DFT results

1. AgCuHgSnTe$_4$ (space group I-4, tetragonal), (101)-oriented surface, terminated by half a plane of Te, with Hg beneath and, on the other side, terminated by half a plane of Te, with Ag, Te and Sn beneath: r2SCAN+rVV10 mean surface excess energy per unit area 0.48 J m-2, azimuthally averaged mean surface stress (tensile > 0) 0.6 N/m
2. Ge(SO$_3$)$_2$ (space group P2$_1$/c, monoclinic), Li$_{i}$ center, growth conditions most conducive to defect formation: r2SCAN with HSE06 band edges defect formation energy of the +1 charge state for E$_F$ at the valence band edge -1.28 eV
3. W2Se3S (space group P-6m2), neutral Se vacancy, site 2g at 0 0 0.19, Se-rich: r2SCAN+rVV10 E$_{form}$ 2.93 eV
4. La$_3$AlO$_6$ (space group Cmc2$_1$, orthorhombic), Mg$_{Al}$ center: HSE06 hybrid DFT (+/0) CTL above the VBM 0.35 eV, (+/0) CTL below the CBM 5.45 eV, (0/-) CTL above the VBM 0.94 eV, (0/-) CTL below the CBM 4.86 eV
5. Ni$_3$Sb$_4$O$_6$F$_6$ (space group I-43m, cubic), (100)-oriented surface, terminated by half a plane of O$_2$F$_2$, with 2 Sb beneath, from the bulk band edges: r2SCAN+U ionization potential 7.18 eV
6. BaSrCu2 (space group P-3m1): r2SCAN+rVV10 E$_{exfol}$ 42.4 meV/Å^2, E$_{exf}$ 173 meV/atom, Fermi-level DOS of the isolated layer 0.71 per eV per atom, work function difference ΔΦ between the two faces of the monolayer 0.14 eV, monolayer thickness excluding van der Waals radii 4.05 Å
7. low-temperature Ru$_2$Ge$_3$, P$_{Ge}$ center, defect on 8d at 0.07, 0.22, 0.96, under the growth conditions where it forms most easily: r2SCAN with HSE06 band edges formation energy (E$_F$ = E$_g$/2) 0.52 eV
8. Bi$_2$In$_2$Se$_5$ (space group P-3m1, trigonal): r2SCAN+rVV10 monolayer thickness excluding van der Waals radii 13.59 Å, lattice strain on going from bulk to free-standing monolayer -0.2 %, layer-to-layer distance in the crystal 16.33 Å, shortest interlayer contact distance d$_{min}$ 3.65 Å
9. SnTe0.733As0.267 (space group Fm-3m), random alloy: r2SCAN+rVV10 mean atomic volume 29.2 Å^3/atom
10. gamma-dicalcium germanate, (010)-oriented surface, terminated by half a plane of Ca, with O beneath, from the bulk band edges: HSE06 hybrid DFT electron affinity χ 1.22 eV
11. CuAuSe$_4$ (space group P2$_1$/m, monoclinic), small hole polaron: r2SCAN meta-GGA (remark: no self-trapped carrier was found) trapping energy E$_{trap}$ 0.00 eV
12. Sr$_3$AlSb$_3$ (space group Cmce, orthorhombic), Mg$_{Al}$ center, growth conditions most conducive to defect formation: r2SCAN+rVV10 with HSE06 band edges formation energy (E$_F$ = E$_g$/2) 0.40 eV
13. M-type gadolinium orthotantalate, (010)-oriented surface, terminated by 2 O, with Gd beneath, from the bulk band edges: HSE06 hybrid DFT electron affinity χ 2.71 eV
14. B19 MoRh, (001)-oriented surface, Rh-terminated, with Mo beneath: r2SCAN meta-GGA electron work function 4.81 eV
15. Pb$_{0.238}$Ba$_{0.762}$TiO$_3$ (space group P4mm, tetragonal), configurationally random alloy: HSE06 hybrid DFT theoretical fundamental gap including spin–orbit effects 3.51 eV, theoretical minimum direct energy gap 4.11 eV, theoretical band-gap bowing -0.22 eV
16. Al2O3 (space group Pna21), Gd on Al's site, site 4a at 0.17 0.03 0: r2SCAN with HSE06 band edges PL FWHM (300 K, electron capture, initial charge +1) 0.83 eV